First-principles data

Crystal  Space group  System  Functional  Minimum Sb–Sb nearest-neighbor distance [Å]  Minimum Sb–Al nearest-neighbor distance [Å]  Minimum Al–Al nearest-neighbor distance [Å]
Al  Fm-3m  randomly placed Sb atoms on Al sites, 2.9 per 100 lattice sites  PBEsol  3.15  2.83  2.73